Simulation summary

We ran r2SCAN with a full core hole on an O atom (of a hydroxyl; neighbours Ga at 1.87 Å (which has 4 O), Zn at 2.09 Å (4 O), Zn at 2.09 Å (4 O); H at 1.000 Å; 1.0 Å from the defect) at interstitial H (charge +1; as a hydroxyl; nearest metals Ga at 2.5 Å, Zn at 2.5 Å, Zn at 2.5 Å, Zn at 2.6 Å and Ga at 3.0 Å) in a-InGaZnO4 (broadening = 1 eV, energy calibrated to expt. ZnO peak) (remark: not checked against measurements; a learned potential made the glass) and found that its O K-edge peak absorption cross section (single peak) is 1.78 Mb.